GaHo2Se [Cmcm, no. 63] by DFT-r2SCAN => rigidity modulus 53 GPa, Young's modulus 130 GPa
SrZn2O3 [Immm] by r²SCAN+rVV10 => rigidity modulus 63 GPa, Young's modulus 164 GPa